Calculated properties

Crystal; Symmetry; Case; Functional; Result
Ta5Pd2 intermetallic; I4/mmm, no. 139; +3.6% uniaxial strain along [100]; PET-MAD-S 1.6 (machine-learned potential); cell volume per atom 17.2 Å^3/atom
barium thallium niobium oxide Ba2TlNbO6; R-3, no. 148; -; DD-r2SCANH; calculated band gap 4.29 eV